[DFT-r2SCAN] HfCoTlS₃ in #11: energy above hull = 4 meV/atom, cohesive energy = 4.79 eV/atom, density = 6.68 g/cm³, formation energy with spin-orbit coupling = -1.092 eV/atom
[DFT-r2SCAN] PdTaZr₂ in #123: interband ε2 (0.5 eV) = 55, interband ε2 (0.75 eV) = 59, interband ε2 (1 eV) = 47, interband ε2 (1.25 eV) = 40, interband ε2 (1.5 eV) = 32, interband ε2 (2 eV) = 23
[r²SCAN+rVV10] USbTe in #129: mean Bader charge (U) = 1.60 e, mean Bader charge (Sb) = -0.54 e, mean Bader charge (Te) = -1.06 e
[DFT-r2SCAN] Ti₆ON₅ in #12: states at the Fermi level = 0.49 per eV per atom
[DFT-r2SCAN] YTiTaO₆ (yttrium titanium tantalate) in #14: nearest neighbours (Ti–O) = 1.76 Å, nearest neighbours (Ta–O) = 1.84 Å, nearest neighbours (Y–O) = 2.27 Å
[DFT-r2SCAN] Zr3PdCu2Al3 in P-62m: interband ε2 (0.5 eV) = 40, interband ε2 (0.75 eV) = 43, interband ε2 (1 eV) = 37, interband ε2 (1.25 eV) = 35, interband ε2 (1.5 eV) = 27, interband ε2 (2 eV) = 20
[r²SCAN+rVV10] TcRb₂I₂Cl₄ in #139: energy above hull = 22 meV/atom, cohesive energy = 3.29 eV/atom, density = 3.89 g/cm³, formation energy with spin-orbit coupling = -1.452 eV/atom
[r²SCAN+U] MgNi2O4 in Pbcm: states at the Fermi level per eV per atom of its element (Ni 3d) = 0.015, states at the Fermi level per eV per atom of its element (O 2p) = 0.016
[DFT-r2SCAN] Mn₂HfSi₂ in #139: site moments (Hf) = -0.11 μB, site moments (Mn) = 2.26 μB, site moments (Si) = -0.06 μB
[DFT-r2SCAN] SrTi(AsO4)2 in P-3: volume = 13.5 Å³/atom
[DFT-r2SCAN] NiZnSn in F-43m: absorption of a small sphere in water (400 to 700 nm) = 18 μm²/μm³, absorption of a small sphere in water (700 to 1350 nm) = 4.3 μm²/μm³
[DFT-r2SCAN] AgPd₃B in #221: electrons per atom (filled shells, Pd 4d) = 9.3, band centre from the Fermi level (filled shells, Pd 4d) = -3.12 eV, electrons per atom (filled shells, Ag 4d) = 9.9, band centre from the Fermi level (filled shells, Ag 4d) = -3.85 eV, electrons per atom (filled shells, B 2p) = 2.3, band centre from the Fermi level (filled shells, B 2p) = -4.82 eV
[DFT-r2SCAN] Zn₂AgY in #63: quadrupole coupling size (Zn) = 7.05 MHz, highest NQR line (Zn) = 1.92 MHz
[DFT-r2SCAN] IrY₄ in #87: field gradient Vzz (Y) = 4.32 ×10²¹ V/m², field gradient's asymmetry (Y) = 0.45
[DFT-HSE06] InMnAc₂O₆ in #12: sizes of the largest moments within atomic spheres (Mn) = 3.34 μB
[DFT-r2SCAN] Al₅Pt₃La₂ in #72: permittivity at 633 nm (ε1) = 0.88, permittivity at 633 nm (ε2) = 14
[DFT-r2SCAN] ZrCo4Sn6 in I-42m: resistivity times mean free path along worst axis = 25.3 ×10⁻¹⁶ Ω m², spin polarisation of current = -1 %
[DFT-r2SCAN] Sn₃Pd₂Sr₃ in #12: interband ε2 (3 eV) = 6.1, interband ε2 (5 eV) = 5.9
[r²SCAN+U] Ni₁₅Te₁₂O₃₄Cl₁₀ in #2: magnetisation = 0.022 T
[r²SCAN+U+rVV10] Mn₂AtCl₃ in #164: electron density of states mass = 2.0 m_e, effective density of conduction states at 300 K = 6.9e+19 per cm³, distance to the next conduction band of its spin = 0.14 eV, hole mass = 1.6 m_e, hole density of states mass = 3.1 m_e, effective density of valence states at 300 K = 1.4e+20 per cm³
[DFT-r2SCAN] Ga₅RuLa in #123: reflectance (450 nm) = 54 %, reflectance (550 nm) = 51 %, reflectance (633 nm) = 53 %, reflectance (650 nm) = 54 %
[r²SCAN shifted to the HSE06 gap] CaZnCl4 in I41/a: onset of direct absorption at 1 per μm = 5.99 eV, theoretical onset above band gap = 0.03 eV, onset of direct absorption at 10 per μm = 6.38 eV, direct absorption at 589 nm = 0.00 per μm, efficiency of an ideal solar cell 0.5 μm thick by direct absorption = 0.0 %
[DFT-r2SCAN] VNbMnSe₄ in #8: bulk over shear modulus = 1.63, longitudinal sound speed = 4.29 km/s, transverse sound speed = 2.50 km/s, mean sound speed = 2.77 km/s, Debye temperature = 302 K, minimum lattice thermal conductivity = 0.69 W/(m K)
[DFT-r2SCAN] SiO₂ (silica) in #82: electron mass (in the ab plane) = 0.58 m_e, electron mass (along c) = 0.57 m_e; vs lab value: SiO2 (amorphous): electron mass 0.5 m_e (film, tunnelling effective mass, thermally grown thin oxide, Fowler-Nordheim tunnelling)
[DFT-r2SCAN] RhPSe in #198: volume = 16.5 Å³/atom
[r²SCAN+rVV10] Tl₃SeI in #194: mean Bader charge (Tl) = 0.50 e, mean Bader charge (Se) = -0.86 e, mean Bader charge (I) = -0.64 e
[r²SCAN+U+rVV10] Co2RhBr8 in C2/m: formation energy = -0.46 eV/atom
[r²SCAN+rVV10] C₈H₆Br₂O in #19: nearest neighbours (C–H) = 1.08 Å, nearest neighbours (C–O) = 1.22 Å, nearest neighbours (C–C) = 1.38 Å, nearest neighbours (C–Br) = 1.89 Å
[DFT-r2SCAN] Ba2PtGe3 in Fmmm: mean Bader charge (Ba) = 1.29 e, mean Bader charge (Pt) = -1.16 e, mean Bader charge (Ge) = -0.47 e
[r²SCAN+rVV10] CaTlTeBr in #160: field gradient Vzz (Te) = 5.09 ×10²¹ V/m², field gradient's asymmetry (Te) = 0.00, field gradient Vzz (Br) = -3.23 ×10²¹ V/m², field gradient's asymmetry (Br) = 0.00, quadrupole coupling size (Br) = 24.1 MHz, highest NQR line (Br) = 12.1 MHz
[r²SCAN+rVV10] YCsGe₂Cl₈ in #2: theoretical band gap = 3.67 eV
[DFT-r2SCAN] Y2Al2SnSi in Amm2: electrons per atom (filled shells, Y 4d) = 2.2, band centre from the Fermi level (filled shells, Y 4d) = -2.28 eV, electrons per atom (filled shells, Al 3p) = 2.1, band centre from the Fermi level (filled shells, Al 3p) = -3.81 eV, electrons per atom (filled shells, Sn 5s) = 1.2, band centre from the Fermi level (filled shells, Sn 5s) = -7.81 eV